We ran DFT-r2SCAN on an O atom (bonded to 1 In and 3 Zn; 3.31 Å from the defect) at an O vacancy (charge 0; the missing O was bonded to 2 In and 1 Ga; nearest metals Ga at 1.7 Å, In at 2.0 Å, In at 2.5 Å, Zn at 2.9 Å and In at 3.0 Å) in a-InGaZnO4 cooled at a rate of 270 × 10¹² K/s (remark: not checked against measurements; a learned potential made the glass; with the core hole its sign may differ) and found that its initial-state contribution to the O 1s binding energy shift from the average over O atoms in the defect-free film is -0.12 eV and its initial-state O 1s core-level binding energy shift relative to the same atom in the defect-free structure is 0.03 eV.

We ran DFT-r2SCAN on an O atom (neighbours Ga at 1.87 Å (which has 4 O), Zn at 2.00 Å (4 O), Zn at 2.06 Å (3 O), Zn at 2.08 Å (4 O)) in amorphous Ga-Zn mixed oxide with a molar Ga-to-Zn ratio of 1:5 (defect-free, quenched sample 1) (remark: not checked against measurements; a learned potential made the glass) and found that its initial-state contribution to the O 1s binding energy shift from the average over O atoms in the defect-free film is 0.35 eV.